Crystal; Case; Method; Remark; Gibbs free energy of the reactant complex relative to the separated reactants at 25 °C [kJ mol⁻¹]; Transition-state free energy relative to infinitely separated reactants at 25 °C (Ge–F bond forms as Ge–Si bond breaks, with H transfer) [kJ mol⁻¹]; ΔG(separated reactants → product complex) at 25 °C [kJ mol⁻¹]
the aqueous cleavage of the Ge-Si bond of GeH2(SiH3)-SiH3 (a cluster model of SiGe) by HF2⁻; 4 further explicit waters, etchant at 1 mol/L, direct path with no adduct; PBE0-D3(BJ)/SMD//B3LYP-D4; this method missed its lab check; 26.1; 157.2; 37.8